First-principles data

## scheelite-type LuVO$_{4}$ (I4$_{1}$/a, No. 88), point defect Sr$_{V}$, 1 in every 8 substituted
BEEF-vdW results
total spin magnetic moment of the cell: 2.998 μB
maximum site-projected spin moment: 0.413 μB

## V5MnFe4 (P4/mmm), (110) surface, 8.0 Å film
PBEsol results
surface energy σ: 2.78 J m⁻²

## B82-Zr$_{2}$Al
r2SCAN results
electronic density of states near the Fermi level (within about 0.4 eV): 0.879 states/eV per atom
G$_{VRH}$: 59.17 GPa
Hill-averaged Young's modulus: 150.0 GPa
second-order elastic constant C$_{11}$: 187.1 GPa
second-order elastic constant C$_{12}$: 91.99 GPa
second-order elastic constant C$_{13}$: 52.36 GPa

## Au$_{3}$Zn (P$\bar{6}$m2, No. 187), (11$\bar{2}$0) face, 7.3 Å slab
HSEsol results
electronic density of states near the Fermi level (within about 0.2 eV): 0.259 states/eV per atom